* ZnMe2 adsorbed on Si(100)-(2×1), with one Cl on each dimer atom, coverage 0.85 per nm², reacted: split into ZnCH3Cl (with Cl from the surface, unbound) and CH3 (on Si), 1 Zn-C bond opened: RPBE-D3//r²SCAN+rVV10 (remark: not checked against measurements; other products may be lower) energy change on reactive adsorption of the gas-phase molecule (negative if exothermic) -0.95 eV
* BCl$_3$ on α-cristobalite SiO$_2$(101) with 2.4 trimethylsiloxy and 2.4 OH groups per nm², coverage 0.61 per nm², reacted: split into BCH3Cl2 (with CH3 from the surface, unbound) and Cl (on Si), 1 B-Cl bond opened: RPBE-D3//r²SCAN+rVV10 (remark: not checked against measurements; one of several forms of this termination; other products may be lower) energy change on reactive adsorption of the gas-phase molecule (negative if exothermic) -0.97 eV